We ran PBEsol on tantalum disilicide (110) (I4/mmm, #139) (9.3 Å slab) and found that its density of electronic states g(E) within roughly 0.2 eV on either side of the Fermi level is 0.594 states/eV per atom.

When Pb₂CGe (R3m, #160) is calculated with r²SCAN+SOC, the density of electronic states g(E) within roughly 0.2 eV on either side of the Fermi level is 0.236 states/eV per atom and the average Fermi velocity is 4.978 10⁵ m/s.

When W₂Mo (Cmme, #67) is calculated with PBE, the density of electronic states g(E) within roughly 0.2 eV on either side of the Fermi level is 0.518 states/eV per atom.

We ran RPBE on HfGa (112̄0) (P6̄m2, #187) (10.9 Å slab) and found that its density of electronic states g(E) within roughly 0.2 eV on either side of the Fermi level is 0.790 states/eV per atom.